Calculated properties

At the rev-vdW-DF2//r2SCAN+rVV10 level, Ge(100)-(2×1) passivated with one H per dimer atom, in which 0.8 H/nm² have been swapped for Br (1.28 nm² cell) (remark: r2SCAN+rVV10 missed its lab check on level shifts) shows a vacuum level shift relative to the unmodified surface, referenced to the electrostatic potential deep in the slab of 0.28 eV.
At the RPBE//r2SCAN+rVV10 level, initially bare rutile SnO2(110), after replacing 3.1 O per nm² by 2 F each (1.29 nm² cell) (remark: sensitive to the slab's thickness) shows a vacuum level shift relative to the unmodified surface, referenced to the electrostatic potential deep in the slab of 1.16 eV.
At the RPBE//r2SCAN+rVV10 level, reconstructed fluorinated rutile TiO2(110) bearing terminal and bridging F, with 5.2 O/nm² each substituted by 2 F (1.15 nm² cell) (remark: a rebuilt layer, which a real surface needn't reach; sensitive to the slab's thickness) shows a vacuum level shift relative to the unmodified surface, referenced to the electrostatic potential deep in the slab of 0.32 eV.
At the r2SCAN+rVV10 level, O-covered GaAs(110) at a coverage of 0.7 O atoms/nm², starting from the clean surface (1.35 nm² cell) (remark: a rebuilt layer, which a real surface needn't reach; this method missed its lab check on level shifts) shows a vacuum level shift relative to the unmodified surface, referenced to the electrostatic potential deep in the slab of -0.03 eV.
According to r2SCAN+rVV10, HBr-treated bixbyite Y2O3(111) (bare before treatment, 1.5 HBr/nm² adsorbed) (1.94 nm² cell) has a vacuum level shift relative to the unmodified surface, referenced to the electrostatic potential deep in the slab of 0.32 eV.
According to r2SCAN+rVV10, rearranged F-containing amorphous Al2O3 after replacement of 5.4 O/nm² with 2 F each (1.11 nm² cell) (remark: a rebuilt layer, which a real surface needn't reach; one patch of a glass that a learned potential made) has a vacuum level shift relative to the unmodified surface, referenced to the electrostatic potential deep in the slab of -0.62 eV.
According to r2SCAN+rVV10, F/H-terminated GaN(10-10) (F on every top Ga, H on every top N) with 6.1 HF nm⁻² adsorbed (0.99 nm² cell) (remark: a rebuilt layer, which a real surface needn't reach) has a vacuum level shift relative to the unmodified surface, referenced to the electrostatic potential deep in the slab of 0.72 eV.
According to r2SCAN+rVV10, Br/Si(111), coverage 11.7 Br nm⁻², adsorbed on the clean 2×2 adatom/rest-atom reconstruction (1.53 nm² cell) (remark: a rebuilt layer, which a real surface needn't reach; this coverage is unstable against its neighbours, or a lower structure was missed; this method missed its lab check on level shifts) has a vacuum level shift relative to the unmodified surface, referenced to the electrostatic potential deep in the slab of 0.75 eV.
According to r2SCAN+rVV10, S-substituted amorphous InGaZnO4 (7.7 O/nm² replaced, initially bare surface) (1.16 nm² cell) (remark: a rebuilt layer, which a real surface needn't reach; one patch of a glass that a learned potential made; the slab may be too thin) has a vacuum level shift relative to the unmodified surface, referenced to the electrostatic potential deep in the slab of 0.55 eV.
At the RPBE//r2SCAN+rVV10 level, restructured a-Si3N4 with NH2 and NH groups after adsorption of 3.4 HCl molecules per nm² (1.16 nm² cell) (remark: a rebuilt layer, which a real surface needn't reach; one patch of a glass that a learned potential made; the starting surface has a lower form) shows a vacuum level shift relative to the unmodified surface, referenced to the electrostatic potential deep in the slab of 1.37 eV.
At the HSE06//r2SCAN+rVV10 level, a rearranged form of amorphous Ta2O5 with OH, after replacing 0.8 OH per nm² by Br (1.27 nm² cell) (remark: one patch of a glass that a learned potential made; the starting surface has a lower form) shows a vacuum level shift relative to the unmodified surface, referenced to the electrostatic potential deep in the slab of 0.24 eV.
According to r2SCAN+rVV10, a rearranged form of amorphous SiO2 with F, after adsorbing 4.1 HF per nm² (1.45 nm² cell) (remark: a rebuilt layer, which a real surface needn't reach; one patch of a glass that a learned potential made) has a vacuum level shift relative to the unmodified surface, referenced to the electrostatic potential deep in the slab of -0.03 eV.
At the RPBE//r2SCAN+rVV10 level, 4H-SiC(000-1), with one H on each top C atom, after replacing 6.1 H per nm² by Cl (0.98 nm² cell) (remark: on the hexagonally stacked one of this polytype's two terraces; r2SCAN+rVV10 missed its lab check on level shifts) shows a vacuum level shift relative to the unmodified surface, referenced to the electrostatic potential deep in the slab of 1.88 eV.
According to HSE06//r2SCAN+rVV10, the initially clean (111) surface of Cu2O after 4.8 O per nm² have each been replaced by 2 Cl (1.24 nm² cell) (remark: a rebuilt layer, which a real surface needn't reach) has a vacuum level shift relative to the unmodified surface, referenced to the electrostatic potential deep in the slab of 0.89 eV.
According to r2SCAN+rVV10, initially bare tetragonal SrTiO3(001), TiO2-ended, after replacing 9.9 O per nm² by 2 F each (1.21 nm² cell) (remark: a rebuilt layer, which a real surface needn't reach; the slab may be too thin) has a vacuum level shift relative to the unmodified surface, referenced to the electrostatic potential deep in the slab of 0.80 eV.
At the RPBE//r2SCAN+rVV10 level, H-covered buckled-dimer Si0.5Ge0.5(100)-p(2×2) (1.6 H per nm², starting from the bare surface) (1.23 nm² cell) (remark: one random arrangement of the alloy; r2SCAN+rVV10 missed its lab check on level shifts) shows a vacuum level shift relative to the unmodified surface, referenced to the electrostatic potential deep in the slab of -0.04 eV.